[r²SCAN] SrHfGe2O7 (C2): static dielectric constant κ = 12.1
[r2SCAN and r2SCAN+rVV10] ZnCdTeSe (#24): static dielectric constant κ = 10.3
[r²SCAN] AlGa2BiO6 (#15) (remark: has imaginary modes): static dielectric constant κ = 23.4
[r²SCAN] Li4As2O7 (P-1): static dielectric constant κ = 5.5
[r2SCAN and r2SCAN+rVV10] AgCs2I3 (#62): static dielectric constant κ = 5.4
[r2SCAN and r2SCAN+rVV10] CuC6N2H4SCl (#46): static dielectric constant κ = 6.0
[r2SCAN+rVV10 and HSE06] C2H4CuN8O2 (#2): static dielectric constant κ = 4.5
[r²SCAN] SnF4 (I41/amd): static dielectric constant κ = 7.9
[r2SCAN and r2SCAN+rVV10] ZnSr2SbN (#11): static dielectric constant κ = 16.7
[r2SCAN and r2SCAN+rVV10] r-BS (R-3m): static dielectric constant κ = 6.4
[r²SCAN] CaLa2S4 (I-42d): static dielectric constant κ = 21.0
[r2SCAN+U and HSE06] FeMgP4O12 (#15): static dielectric constant κ = 5.6